DFT results

Within r2SCAN ΔSCF on r2SCAN+rVV10 geometries, a C atom (in C13H17Hf; bonded to 3 H and Hf) of the adsorbed product of the step O-H* + Hf(MeCp)2Me(OMe) → O-Hf(MeCp)2Me* + MeOH on α-cristobalite SiO2(101) with 4.9 single silanols per nm² (coverage 0.61 per nm²) (remark: not checked against measurements; the product may have lower forms) is found to have a core-level C 1s binding-energy shift (relative to C bonded to 3 H and Hf in gaseous Hf(MeCp)2Me(OMe)) of 0.60 eV, an initial-state part of the C 1s shift (relative to C bonded to 3 H and Hf in gaseous Hf(MeCp)2Me(OMe)) of 1.20 eV and a final-state (screening) part of the C 1s shift (relative to C bonded to 3 H and Hf in gaseous Hf(MeCp)2Me(OMe)) of -0.60 eV.